crystal	space group	system	method	remark	result
MoSi2	I4/mmm	free-standing 1.81 nm thick (110) film, 8 atomic layers, with 5.6 N atoms/nm² adsorbed in an ordered layer on the top face, 300 K, current along [1-10]	r²SCAN	not checked against measurements	ballistic conductance per width 5.09 G₀/nm; ballistic conductance per cross-sectional area 0.218 ×10¹⁵ S/m²; ratio to the bulk's ballistic conductance per area 1.93; ratio to the bulk's conductivity (at the same constant relaxation time) 0.874; ratio to the clean film's ballistic conductance (along the same crystal direction) 0.823
nickel monosilicide (NiSi)	Pnma, no. 62	free-standing (100) slab, 3.07 nm thick,, atomic layers: 48, termination: Si on Ni (both faces), unrelaxed first interlayer spacing: 0.87 Å, temperature: 300 K, current direction: [010]	RPBE on rescaled r²SCAN geometries	not checked against measurements	ballistic conductance per width 19.4 G₀/nm; ballistic conductance per cross-sectional area 0.483 ×10¹⁵ S/m²; ratio to the bulk's ballistic conductance per area 0.858; ratio to the bulk's conductivity (at the same constant relaxation time) 0.602
CuAl2	I4/mcm	free-standing 0.75 nm thick (101) film, 12 atomic layers, both faces Al-terminated and cut 0.34 Å above the next Cu layer, with 4.3 H atoms/nm² adsorbed in an ordered layer on the top face, 300 K, current along [1-1-1]	RPBE on rescaled r²SCAN geometries	not checked against measurements	ballistic conductance per width 4.91 G₀/nm; ballistic conductance per cross-sectional area 0.498 ×10¹⁵ S/m²; ratio to the bulk's ballistic conductance per area 0.513; ratio to the bulk's conductivity (at the same constant relaxation time) 0.284; ratio to the clean film's ballistic conductance (along the same crystal direction) 0.784
molybdenum phosphide (MoP)	P-6m2, no. 187	free-standing (0001) slab, 1.75 nm thick,, conduction along [11-20] at 300 K, ordered array of 5.5 oxygen adatoms per nm² on the upper face of 11 atomic layers ending in molybdenum on both sides	r²SCAN	not checked against measurements	ballistic conductance per width 11.2 G₀/nm; ballistic conductance per cross-sectional area 0.494 ×10¹⁵ S/m²; ratio to the bulk's ballistic conductance per area 0.824; ratio to the bulk's conductivity (at the same constant relaxation time) 0.526; ratio to the clean film's ballistic conductance (along the same crystal direction) 0.893
copper (Cu)	Fm-3m, no. 225	free-standing (110) slab, 0.76 nm thick,, 6 atomic layers thick, top surface covered by an ordered fluorine overlayer at 5.5 atoms nm⁻², T = 300 K, current ∥ [1-10]	r²SCAN	not checked against measurements	ballistic conductance per width (Fermi level shifted by -0.2 eV) 7.93 G₀/nm; ballistic conductance per width (Fermi level shifted by -0.1 eV) 7.63 G₀/nm; ballistic conductance per width (Fermi level shifted by +0.1 eV) 9.03 G₀/nm; ballistic conductance per width (Fermi level shifted by +0.2 eV) 8.53 G₀/nm
osmium (Os)	P6$_{3}$/mmc, no. 194	free-standing (10-10) slab, 0.47 nm thick,, 4-atomic-layer slab, Os termination on both sides, each cut 0.79 Å above the adjacent layer, 300 K, current ∥ [1-210]	PBEsol + non-self-consistent spin-orbit coupling on rescaled r²SCAN geometries	not checked against measurements	ballistic conductance per width 7.85 G₀/nm; ballistic conductance per cross-sectional area 1.29 ×10¹⁵ S/m²; ratio to the bulk's ballistic conductance per area 1.14; ratio to the bulk's conductivity (at the same constant relaxation time) 0.723
tantalum metal (Ta)	Im-3m, no. 229	free-standing (110) slab, 0.47 nm thick,, conduction along [001] at 300 K, 2 atomic planes thick	r²SCAN	not checked against measurements	ballistic conductance per width (Fermi level shifted by -0.2 eV) 13.2 G₀/nm; ballistic conductance per width (Fermi level shifted by -0.1 eV) 13.8 G₀/nm; ballistic conductance per width (Fermi level shifted by +0.1 eV) 12.7 G₀/nm; ballistic conductance per width (Fermi level shifted by +0.2 eV) 11.4 G₀/nm
tungsten (W)	Im-3m, no. 229	free-standing (110) slab, 0.67 nm thick,, 3 atomic layers thick, top surface covered by an ordered hydrogen overlayer at 7 atoms nm⁻², T = 300 K, current ∥ [1-1-1]	PBEsol + non-self-consistent spin-orbit coupling on rescaled r²SCAN geometries	not checked against measurements	ballistic conductance per width (Fermi level shifted by -0.2 eV) 10.2 G₀/nm; ballistic conductance per width (Fermi level shifted by -0.1 eV) 10.3 G₀/nm; ballistic conductance per width (Fermi level shifted by +0.1 eV) 9.38 G₀/nm; ballistic conductance per width (Fermi level shifted by +0.2 eV) 9.71 G₀/nm